Simulation summary

* Li5MnPt6 (space group Immm), no spin: HSE electronic DOS in a window of about ±0.4 eV centered on the Fermi energy 0.287 states/eV per atom
* Sc5SiSe4S (space group #12): LDA electronic DOS in a window of about ±0.4 eV centered on the Fermi energy 0.255 states/eV per atom